gadolinium-doped Hf₀.₅Zr₀.₅O₂ in the polar Pca2_1 phase, Gd on 6.25% of cation sites with compensating V_O on 1.56% of O sites ((111) film at -2% biaxial strain, one quasi-random Hf15Zr15Gd2O63 cell) was studied in r²SCAN+rVV10, where its theoretical density equals 8.384 g/cm3 and its effective IR-active phonon frequency equals 312 cm-1. Within r²SCAN+rVV10, wurtzite GaN ((0001) film at +3% biaxial strain) is found to have a theoretical density of 5.881 g/cm3, an effective polar phonon frequency perpendicular to c of 511 cm-1 and an effective polar phonon frequency parallel to c of 511 cm-1.